Simulation summary

According to r²SCAN+U with independent particles and HSE06's gap, at 589 nm, triclinic NaLiCa2Mn2V4(PO4)6 in No. 1 (gap: HSE06, wavelength: 589, thickness: 500) has a refractive index at 589 nm (for photon energies below the direct gap) of 1.76 and an optical birefringence at λ = 589 nm (provided ħω is below the direct bandgap) of 0.017.

According to r²SCAN with independent particles and HSE06's gap, at 589 nm, tetragonal Zn2NiO4 in No. 91 (gap: HSE06, wavelength: 589, thickness: 500) has a refractive index at 589 nm (for photon energies below the direct gap) of 3.21 and an optical birefringence at λ = 589 nm (provided ħω is below the direct bandgap) of 0.120.

According to r²SCAN with independent particles and HSE06's gap, at 589 nm, triclinic HgC12F23 in No. 2 (gap: HSE06, wavelength: 589, thickness: 500) has a refractive index at 589 nm (for photon energies below the direct gap) of 1.52 and an optical birefringence at λ = 589 nm (provided ħω is below the direct bandgap) of 0.206.

At the r²SCAN+rVV10 with independent particles and G0W0's gap, at 589 nm level, hexagonal Cd(OH)Cl in No. 186 (gap: G0W0, wavelength: 589, thickness: 500) shows a refractive index at 589 nm (for photon energies below the direct gap) of 1.80 and an optical birefringence at λ = 589 nm (provided ħω is below the direct bandgap) of 0.014.

According to r²SCAN with independent particles and HSE06's gap, at 589 nm, trigonal Sr2SbAs3O12 in No. 162 (gap: HSE06, wavelength: 589, thickness: 500) has a refractive index at 589 nm (for photon energies below the direct gap) of 1.80 and an optical birefringence at λ = 589 nm (provided ħω is below the direct bandgap) of 0.047.

According to r²SCAN+rVV10 with independent particles and HSE06's gap, at 589 nm, monoclinic Rb2GdScO4 in No. 10 (gap: HSE06, wavelength: 589, thickness: 500) has a refractive index at 589 nm (for photon energies below the direct gap) of 1.92 and an optical birefringence at λ = 589 nm (provided ħω is below the direct bandgap) of 0.084.

According to r²SCAN with independent particles and r²SCANh's gap, at 589 nm, monoclinic Ca8PtGe15O40 in No. 8 (gap: own, wavelength: 589, thickness: 500) has a refractive index at 589 nm (for photon energies below the direct gap) of 1.95 and an optical birefringence at λ = 589 nm (provided ħω is below the direct bandgap) of 0.106.